crystal; space group; system; method; remark; result
Rb₂GeTe₃O₁₂; R3̄m, #166; -; DD-RSH-CAM with spin-orbit coupling; -; calculated energy gap 4.44 eV
Y₄InN₃; P6₃/mmc, #194; (0001) surface plane; r2SCAN; on the Y side of (0001), nearest to Y; "r2SCAN H₂(g) dissociative chemisorption barrier 0.154 eV; DFT-r2SCAN transition-state energy for bond cleavage in H₂ 0.15 eV"
Ti6Al7; R-3m; -; PBEsol; -; bulk modulus B0 120 GPa
Pr₃SbO₇; Cmcm, #63; -; HSE06; 4f levels left out; calculated minimum direct energy gap 4.91 eV
Gd₃Pd₂; Pbam, #55; -; r2SCAN; -; "Wulff shape elongation 1.01; equilibrium morphology flatness 1.03; area-weighted mean surface energy from the Wulff construction 1.07 J m⁻²; formation energy of a 5 nm nanoparticle -0.454 eV atom⁻¹; equilibrium crystal shape (ECS) sphericity Ψ 0.96"
Li3Mn4Fe2O12; P-1; -; r2SCAN; -; "G-modulus 69 GPa; Young's modulus E 178 GPa"
ZrCoZn; Imma, #74; -; r2SCAN; -; bulk modulus B0 123 GPa
La5Ge2Bi2; Cmce; -; r²SCAN+rVV10; -; bulk modulus B0 49 GPa